{"formula": "hydrogenated amorphous silicon carbonitride (SiCN:H) with 21% H (modelled as Si46N32C26H28)", "case": "reaction Si-C + H2 → Si-H + H-C of one molecule with one Si-C bond, at one 1.96 Å bond picked as typical, with the attacked Si bonded to 3 N and 1 C, and the leaving C to 4 Si at angles of 111°, 122° and 127° to the bond, with the molecule beside it, before it reacts", "xc": "r2SCAN+rVV10", "remark": "the glass is a bond-switching model", "Si–C distance (attacked atom to leaving atom) [angstrom]": 1.96, "distance between the attacked Si and the attacking H of the molecule [angstrom]": 4.94, "distance between the attacking H of the molecule and the transferred H [angstrom]": 0.74, "distance between the leaving-group carbon and the transferring hydrogen [angstrom]": 5.20}
{"formula": "hydrogenated amorphous SiC with 42 atomic percent hydrogen (simulated as Si40C44H60)", "case": "reaction Si-C + HCl → Si-Cl + H-C of one molecule with one Si-C bond, representative site with a 1.92 Å Si–C bond, target Si bound to 4 C, leaving C bound to 2 H and 2 Si inclined at 103°, 109° and 120° to the bond, post-reaction", "xc": "r2SCAN+rVV10", "remark": "the glass is a bond-switching model", "Si–C distance (attacked atom to leaving atom) [angstrom]": 3.62, "Si–Cl_mol distance at the attacked Si [angstrom]": 2.14, "distance of the transferred hydrogen atom from the molecule's chlorine atom [angstrom]": 2.48, "distance between the leaving-group carbon and the transferring hydrogen [angstrom]": 1.08}